{"compound": "adsorbate-free CoSi2(111) cut to expose an intact Si-Co-Si sandwich layer", "system": "C atom (bonded to 2 H, N and C; one of 4 alike) of intact adsorbed Zr(NEtMe)4, θ = 0.91 nm⁻²", "method": "PBEsol ΔSCF on r2SCAN+rVV10 geometries", "remark": "not checked against measurements", "core-level C 1s binding-energy shift (relative to C bonded to 2 H, N and C in gaseous Zr(NEtMe)4, after adding the adsorbate-free surface's work function) [eV]": 0.08}
{"compound": "wurtzite ZnO(10-10) fluorinated to 11.9 F/nm²", "system": "C atom (bonded to 3 H and Si; one of 3 alike) of intact adsorbed SiMe3Cl, θ = 0.75 nm⁻²", "method": "HSE06 ΔSCF on r2SCAN+rVV10 geometries", "remark": "not checked against measurements; the surface is metastable, as it has a lower form; at best metastable, as a reacted form is lower; a bond of the surface opens", "ΔBE(C 1s) vs. C bonded to 3 H and 1 Si in Me3SiCl(g) [eV]": 0.67}
{"compound": "gaseous imidazole", "system": "C atom (bonded to H and 2 N), molecule in isolation", "method": "all-electron r2SCAN ΔSCF on r2SCAN+rVV10 geometries", "C 1s XPS peak shift in binding energy, referenced to C with 4 bonded H neighbours in CH4 vapour [eV]": 1.06}
{"compound": "a-Al2O3 with OH coverage of 7.2 nm⁻²", "system": "C atom (bonded to 3 H and N; one of 10 alike) of intact adsorbed Ta(NMe2)5, θ = 0.45 nm⁻²", "method": "r2SCAN ΔSCF on r2SCAN+rVV10 geometries", "remark": "not checked against measurements; one small patch, and a learned potential made the glass; the surface is metastable, as it has a lower form; partly dissociated, with a bond stretched by over 18%; at best metastable, as a reacted form is lower; a bond of the surface opens", "C 1s CLS relative to the C bound to 3 H and N in gas-phase PDMAT [eV]": -0.37, "initial-state part of the C 1s shift (relative to C bonded to 3 H and N in gaseous Ta(NMe2)5) [eV]": 0.33, "final-state (screening) part of the C 1s shift (relative to C bonded to 3 H and N in gaseous Ta(NMe2)5) [eV]": -0.70}
{"compound": "pristine copper (111) substrate", "system": "C atom (bonded to 3 H and O; C-O 1.40 Å) of intact adsorbed Al(OMe)3, θ = 1.14 nm⁻²", "method": "r2SCAN ΔSCF on r2SCAN+rVV10 geometries", "remark": "not checked against measurements", "core-level C 1s binding-energy shift (relative to C bonded to 3 H and O in gaseous Al(OMe)3, after adding the adsorbate-free surface's work function) [eV]": -1.60, "initial-state part of the C 1s shift (relative to C bonded to 3 H and O in gaseous Al(OMe)3, after adding the adsorbate-free surface's work function) [eV]": 0.32, "final-state (screening) part of the C 1s shift (relative to C bonded to 3 H and O in gaseous Al(OMe)3, after adding the adsorbate-free surface's work function) [eV]": -1.92}
{"compound": "Ru(0001) surface with a 1/4 ML p(2×2) oxygen adlayer in hcp hollow sites", "system": "C atom (bonded to O and Cr, and to 3 Ru of the surface; one of 3 alike) of intact adsorbed Cr(CO)6, θ = 0.99 nm⁻²", "method": "RPBE ΔSCF on r2SCAN+rVV10 geometries", "remark": "not checked against measurements; at best metastable, as a reacted form is lower", "C 1s BE shift (adsorbate-free surface WF added, ref. C bound to O and Cr in Cr(CO)6 gas) [eV]": -2.82}
{"compound": "a-InGaZnO4 with OH coverage of 6.9 nm⁻²", "system": "C atom (bonded to 3 H and Pt; one of 3 alike) of intact adsorbed Pt(MeCp)Me3, θ = 0.86 nm⁻²", "method": "HSE06 ΔSCF on r2SCAN+rVV10 geometries", "remark": "not checked against measurements; one small patch, and a learned potential made the glass; the surface is metastable, as it has a lower form; partly dissociated, with a bond stretched by over 18%; a bond of the surface opens", "core-level C 1s binding-energy shift (relative to C bonded to 3 H and Pt in gaseous Pt(MeCp)Me3) [eV]": -0.37}
{"compound": "hexagonal boron nitride", "system": "C_N–Mg_B center, at the measured lattice, charge 0, atom: C with 2 B at 1.47 Å and 1 Mg at 2.11 Å, part of the defect", "method": "r2SCAN ΔSCF", "remark": "such values missed their lab check; less sure, as charge may have moved towards the hole", "C 1s BE shift referenced to the carbon-on-nitrogen defect with charge -1 [eV]": 3.57, "final-state screening term in ΔE_B(C 1s) relative to C_N(q = -1) [eV]": -1.20}
{"compound": "α-cristobalite SiO2(101) with 4.9 single silanols per nm²", "system": "C atom (in C9H17N2O3Ti; bonded to H, 2 C and Ti) of the adsorbed product of the step O-Ti(C5H5)(NMe2)2* + O3 → O-Ti(NMe2)2(C5H5O3)* (earlier: TiCp(NMe2)3 binds at O-H and loses NMe2 as HNMe2), coverage 0.61 per nm²", "method": "r2SCAN ΔSCF on r2SCAN+rVV10 geometries", "remark": "not checked against measurements; the product may have lower forms", "core-level C 1s binding-energy shift (relative to C bonded to H, 2 C and Ti in gaseous TiCp(NMe2)3) [eV]": -0.29, "initial-state part of the C 1s shift (relative to C bonded to H, 2 C and Ti in gaseous TiCp(NMe2)3) [eV]": 0.36, "final-state (screening) part of the C 1s shift (relative to C bonded to H, 2 C and Ti in gaseous TiCp(NMe2)3) [eV]": -0.65}
{"compound": "clean (001)-oriented monoclinic HfO2 surface", "system": "C atom (bonded to 3 H and C; one of 2 alike) of intact adsorbed iPrOH, θ = 0.95 nm⁻²", "method": "HSE06 ΔSCF on r2SCAN+rVV10 geometries", "remark": "not checked against measurements; the surface is metastable, as it has a lower form; at best metastable, as a reacted form is lower; a bond of the surface opens", "carbon 1s binding-energy shift relative to gas-phase (CH3)2CHOH C bonded to 3 H and C, averaged over 2 such atoms [eV]": 0.02}
{"compound": "bare Ir(111)", "system": "C atom (in CH2O; bonded to 2 H and O, and to Ir of the surface) of the adsorbed product of the step OMe* → H2C=O* + H* (earlier: OMe is adsorbed alone), coverage 0.98 per nm²", "method": "RPBE ΔSCF on r2SCAN+rVV10 geometries", "remark": "not checked against measurements; the product may have lower forms", "core-level C 1s binding-energy shift (relative to C bonded to 3 H and O in gaseous MeOH, after adding the adsorbate-free surface's work function) [eV]": -2.68}
{"compound": "pristine palladium (111) substrate", "system": "C atom (in C5MoO5; bonded to O and Mo) of reacted Mo(CO)6 (split into C5MoO5 (on Pd) and CO (on Pd)), θ = 0.95 nm⁻²", "method": "RPBE ΔSCF on r2SCAN+rVV10 geometries", "remark": "not checked against measurements; other products may be lower; a charge-transfer final state, so the main line may lie higher", "C 1s core-level shift (work function of the adsorbate-free surface added) with respect to C bound to O and Mo in gaseous molybdenum hexacarbonyl [eV]": -2.58}
{"compound": "pristine rhodium (111) substrate", "system": "C atom (in C10H10Co2O4; bonded to O and Co, and to Rh of the surface) of reacted dicobalt hexacarbonyl tert-butylacetylene (split into C10H10Co2O4 (on Rh) and 2 × CO (on Rh)), θ = 1.01 nm⁻²", "method": "RPBE ΔSCF on r2SCAN+rVV10 geometries", "remark": "not checked against measurements; other products may be lower", "core-level C 1s binding-energy shift (relative to C bonded to O and Co in gaseous CCTBA, a mean over 6 such atoms, after adding the adsorbate-free surface's work function) [eV]": -2.59}
{"compound": "pristine tungsten (110) substrate", "system": "C atom (in C8H13Pt; bonded to H, 2 C and Pt) of reacted Pt(MeCp)Me3 (split into C8H13Pt (on W) and CH3 (on W)), θ = 0.88 nm⁻²", "method": "r2SCAN ΔSCF on r2SCAN+rVV10 geometries", "remark": "not checked against measurements; other products may be lower", "core-level C 1s binding-energy shift (relative to C bonded to H, 2 C and Pt in gaseous Pt(MeCp)Me3, C-C 1.43 Å, C-Pt 2.33 Å, after adding the adsorbate-free surface's work function) [eV]": -0.70, "initial-state part of the C 1s shift (relative to C bonded to H, 2 C and Pt in gaseous Pt(MeCp)Me3, C-C 1.43 Å, C-Pt 2.33 Å, after adding the adsorbate-free surface's work function) [eV]": 1.46, "final-state (screening) part of the C 1s shift (relative to C bonded to H, 2 C and Pt in gaseous Pt(MeCp)Me3, C-C 1.43 Å, C-Pt 2.33 Å, after adding the adsorbate-free surface's work function) [eV]": -2.16}
{"compound": "SiO2 on the polar faces of 4H-SiC", "system": "C atom (bonded to 4 Si at 1.77 to 1.87 Å; 2.8 Å from the defect's centre; 1.6 Å into the 4H-SiC from the interface at the Si face (0001) of 4H-SiC) at interstitial H (charge +1; 1.1 Å into the amorphous SiO2 from the interface at the Si face (0001) of 4H-SiC) in a stack", "method": "r2SCAN ΔSCF on HSE06 geometries", "remark": "atoms' shifts narrowly missed their lab check; one small model of the interface", "C 1s binding energy minus its average over interior sites of the 4H-SiC without the defect [eV]": 0.25}
{"compound": "pristine molybdenum (110) substrate", "system": "C atom (bonded to H, N and C, and to Mo of the surface; one of 2 alike) of intact adsorbed imidazole, θ = 0.89 nm⁻²", "method": "RPBE ΔSCF on r2SCAN+rVV10 geometries", "remark": "not checked against measurements", "core-level C 1s binding-energy shift (relative to C bonded to H, C and N in gaseous imidazole, a mean over 2 such atoms, after adding the adsorbate-free surface's work function) [eV]": -1.83}
{"compound": "hydroxylated m-ZrO2(-111) at a bridging OH coverage of 4.5 nm⁻²", "system": "C atom (in C4H11N2Zr; bonded to 3 H and N; one of 3 alike) of the adsorbed product of the step O-Zr(NMe2)3* → O-Zr(NMe2)(NMeCH2)* + HNMe2 (earlier: Zr(NMe2)4 binds at O-H and loses NMe2 as HNMe2), θ = 0.75 nm⁻²", "method": "HSE06 ΔSCF on r2SCAN+rVV10 geometries", "remark": "not checked against measurements; the product may have lower forms", "shift in C 1s binding energy from C bonded to 3 H and N in gas-phase Zr(NMe2)4 (mean over 8 atoms) [eV]": -0.78}
{"compound": "clean TiN(100) slab", "system": "C atom (bonded to 3 H and C; one of 2 alike) of intact adsorbed iPrOH, θ = 0.86 nm⁻²", "method": "r2SCAN ΔSCF on r2SCAN+rVV10 geometries", "remark": "not checked against measurements; the hole is probably overscreened in this small cell", "core-level C 1s binding-energy shift (relative to C bonded to 3 H and C in gaseous iPrOH, a mean over 2 such atoms, after adding the adsorbate-free surface's work function) [eV]": -1.51, "final-state (screening) part of the C 1s shift (relative to C bonded to 3 H and C in gaseous iPrOH, a mean over 2 such atoms, after adding the adsorbate-free surface's work function) [eV]": -1.96}
{"compound": "gaseous butylamine (BuNH2)", "system": "C atom (bonded to 2 H and 2 C; C-C 1.52 to 1.53 Å), molecule in isolation", "method": "all-electron r2SCAN ΔSCF on r2SCAN+rVV10 geometries", "C 1s XPS peak shift in binding energy, referenced to C with 4 bonded H neighbours in CH4 vapour [eV]": -0.46}
{"compound": "clean AlN(10-10) slab", "system": "C atom (in C4H10Al; bonded to 2 H, C and Al, and to Al of the surface) of reacted AlEt3 (split into C4H10Al (on Al and N) and C2H5 (on Al)), θ = 1.08 nm⁻²", "method": "HSE06 ΔSCF on r2SCAN+rVV10 geometries", "remark": "not checked against measurements; other products may be lower", "carbon 1s core-electron binding energy shift (ΔCEBE) from C bonded to 2 H, C and Al in an isolated Al(C₂H₅)₃ molecule [eV]": -0.21}
{"compound": "clean RuAl(110) slab", "system": "C atom (in C14H17Ru; bonded to H and 2 C, and to 2 Ru of the surface) of reacted Ru(EtCp)2 (split into C14H17Ru (on Al and Ru) and H (on Ru)), θ = 1.00 nm⁻²", "method": "RPBE ΔSCF on r2SCAN+rVV10 geometries", "remark": "not checked against measurements; other products may be lower", "core-level C 1s binding-energy shift (relative to C bonded to H, 2 C and Ru in gaseous Ru(EtCp)2, the higher in binding energy of 2 such, after adding the adsorbate-free surface's work function) [eV]": -0.54}
{"compound": "beta-Si3N4 (0001) (clean surface)", "system": "C atom (bonded to 3 H and N; one of 8 alike) of intact adsorbed Hf(NMe2)4, θ = 0.67 nm⁻²", "method": "HSE06 ΔSCF on r2SCAN+rVV10 geometries", "remark": "not checked against measurements; the surface is metastable, as it has a lower form; partly dissociated, with a bond stretched by over 18%", "core-level C 1s binding-energy shift relative to C bonded to 3 H and N in gaseous Hf(NMe2)4, a mean over 8 such atoms [eV]": 0.29}
{"compound": "OH-terminated MgO(111) with a bridging OH density of 13.1 nm⁻²", "system": "C atom (bonded to 3 H and In; one of 3 alike) of intact adsorbed InMe3, θ = 1.09 nm⁻²", "method": "HSE06 ΔSCF on r2SCAN+rVV10 geometries", "remark": "not checked against measurements", "C 1s core-electron binding energy shift (ΔCEBE) from C attached to 3 H and one In in gaseous Me3In [eV]": -2.48}
{"compound": "clean InP(110) slab", "system": "C atom (in C2H6In; bonded to 3 H and In; C-In 2.16 Å) of the adsorbed product of the step InMe3 → InMe2* + Me*, θ = 0.68 nm⁻²", "method": "r2SCAN ΔSCF on r2SCAN+rVV10 geometries", "remark": "not checked against measurements; the product may have lower forms", "C 1s core-electron binding energy shift (ΔCEBE) from C attached to 3 H and one In in gaseous Me3In [eV]": -0.68, "initial-state effect on the C 1s CLBE shift, referenced to C bonded to 3 H and In in InMe3 vapor [eV]": 0.88, "screening contribution to the C 1s binding-energy shift relative to C bonded to 3 H and In in trimethylindium vapour [eV]": -1.56}
{"compound": "pristine platinum (111) substrate", "system": "C atom (in CO; bonded to O, and to 2 Pt of the surface) of the adsorbed product of the step CoCp(CO)2 → Co(C5H5)(CO)* + CO*, θ = 0.94 nm⁻²", "method": "RPBE ΔSCF on r2SCAN+rVV10 geometries", "remark": "not checked against measurements; not fully relaxed in its magnetic state; the product may have lower forms", "C 1s binding energy plus the adsorbate-free surface's work function, minus the 1s binding energy of C bonded to O and Co in gas-phase CoCp(CO)2 [eV]": -1.05}
{"compound": "Ge(100)-(2×1), with one OH and one H on each dimer, and every OH on the same side of the row", "system": "C atom (in C2H5Zn; bonded to 3 H and C) of the adsorbed product of the step O-H* + ZnEt2 → O-ZnEt* + C2H6, coverage 0.78 per nm²", "method": "r2SCAN ΔSCF on r2SCAN+rVV10 geometries", "remark": "not checked against measurements; the product may have lower forms", "shift in C 1s core-electron binding energy from that of C bonded to 3 H and C in gas-phase ZnEt2 [eV]": -0.97, "initial-state part of the C 1s shift (relative to C bonded to 3 H and C in gaseous ZnEt2) [eV]": 0.30, "C 1s CLS, final-state part, vs. C bonded to 3 H and C in ZnEt2(g) [eV]": -1.27}
{"compound": "hydroxylated anatase TiO2(001), with 4.7 terminal OH per nm²", "system": "C atom (in C2H8N, which has no bond to the surface; bonded to 3 H and N; one of 2 alike) of reacted HNMe2 (turned into C2H8N (with H from the slab, with no bond to the surface)), coverage 0.78 per nm²", "method": "r2SCAN ΔSCF on r2SCAN+rVV10 geometries", "remark": "not checked against measurements; the real surface's full reconstruction is left out; other products may be lower", "ΔBE C 1s vs. HNMe2(g), C bonded to 3 H and N [eV]": 1.06, "initial-state part of the C 1s shift (relative to C bonded to 3 H and N in gaseous HNMe2) [eV]": 2.13, "final-state (screening) part of the C 1s shift (relative to C bonded to 3 H and N in gaseous HNMe2) [eV]": -1.07}
{"compound": "clean, distorted cubic TaN(100) surface", "system": "C atom (in C5H7O; bonded to 3 H and C; one of 2 alike) of reacted acetylacetone (enol) (split into C5H7O (on Ta) and OH (on Ta)), θ = 0.65 nm⁻²", "method": "r2SCAN ΔSCF on r2SCAN+rVV10 geometries", "remark": "not checked against measurements; the thin slab distorts; the surface is metastable, as it has a lower form; the slab is probably too thin, so it may be 0.4 eV off; other products may be lower", "core-level C 1s binding-energy shift (relative to C bonded to 3 H and C in gaseous Hacac, a mean over 2 such atoms, after adding the adsorbate-free surface's work function) [eV]": -2.97, "initial-state part of the C 1s shift (relative to C bonded to 3 H and C in gaseous Hacac, a mean over 2 such atoms, after adding the adsorbate-free surface's work function) [eV]": -0.36, "final-state (screening) part of the C 1s shift (relative to C bonded to 3 H and C in gaseous Hacac, a mean over 2 such atoms, after adding the adsorbate-free surface's work function) [eV]": -2.61}
{"compound": "Cl-covered Si(100)-p(2×1) with all dimers doubly occupied (one Cl per dimer Si)", "system": "C atom (in C13H17HfO; bonded to H, 2 C and Hf; one of 8 alike) of reacted Hf(MeCp)2Me(OMe) (split into C13H17ClHfO (with Cl from the slab, with no bond to the surface) and CH3 (on Si)), θ = 0.42 nm⁻²", "method": "HSE06 ΔSCF on r2SCAN+rVV10 geometries", "remark": "not checked against measurements; other products may be lower", "core-level C 1s binding-energy shift (relative to C bonded to H, 2 C and Hf in gaseous Hf(MeCp)2Me(OMe), a mean over 8 such atoms) [eV]": -0.45}
{"compound": "bare SnO2 rutile (110) surface", "system": "C atom (in C9H17HfN2; bonded to 3 H and N; C-N 1.41 Å) of reacted HfCp(NMe2)3 (split into C9H17HfN2 (on O) and C2H6N (on Sn)), θ = 0.78 nm⁻²", "method": "HSE06 ΔSCF on r2SCAN+rVV10 geometries", "remark": "not checked against measurements; other products may be lower", "C 1s core-level shift (CLS) from the C site with 3 H and one N as bonded neighbors in gas-phase Hf(C5H5)(NMe2)3 [eV]": 1.24}
{"compound": "cubic diamond (carbon)", "system": "N_C–Sn_C center, charge +1, atom: C with 1 N at 1.51 Å and 3 C at 1.51 to 1.57 Å, 1.5 Å from the defect", "method": "r2SCAN ΔSCF", "remark": "such values missed their lab check; one k-point can split like atoms by about 0.3 eV", "C 1s core-level shift relative to the perfect crystal [eV]": 2.23, "initial-state contribution to the C 1s core-level shift relative to the perfect crystal [eV]": 2.28, "screening contribution to the C 1s binding-energy shift with respect to the pristine crystal [eV]": -0.05}
{"compound": "clean GaAs(110) slab", "system": "C atom (in C6H18HfN3; bonded to 3 H and N; one of 6 alike) of the adsorbed product of the step Hf(NMe2)4 → Hf(NMe2)3* + NMe2*, θ = 0.74 nm⁻²", "method": "r2SCAN ΔSCF on r2SCAN+rVV10 geometries", "remark": "not checked against measurements; the product may have lower forms", "core-level C 1s binding-energy shift relative to C bonded to 3 H and N in gaseous Hf(NMe2)4, a mean over 8 such atoms [eV]": -0.26, "initial-state component of the C 1s core-level shift (CLS) with respect to C bonded to 3 H and N in the free Hf(NMe2)4 molecule, averaged over the 8 such atoms [eV]": 1.45, "ΔBE_final(C 1s) vs. gas-phase TDMAHf, C with 3 H and N neighbours, mean over 8 such atoms [eV]": -1.71}